## V6CrGe in Pm-3, no. 200, under 6 GPa
rev-vdW-DF2 results
computed band gap: 0.00 eV

## Zr6FeGa5 in Immm
HSE06 results
computed band gap: 0.00 eV

## Hf2Zr2Se7Te in Cm, no. 8, uniaxial [001] strain of -1%
rVV10 results
computed band gap: 0.00 eV

## AsTe in Fm-3m, no. 225, uniaxial [001] strain of -0.5%
HSE06 results
computed band gap: 0.00 eV

## Ti6C3S2 in C2/m, no. 12, ε_biax = +2% in the (100) plane
HSEsol results
computed band gap: 0.00 eV

## C4H5BrN2O in P-1, no. 2, under 3 GPa
HSE12+SOC results
computed band gap: 5.01 eV

## niobium pentafluoride (NbF5) in P4/n, no. 85, under 6 GPa
DD-r2SCANH results
computed band gap: 9.41 eV

## HfZrTi2As2 in Cmmm, no. 65
PBEsol results
computed band gap: 0.00 eV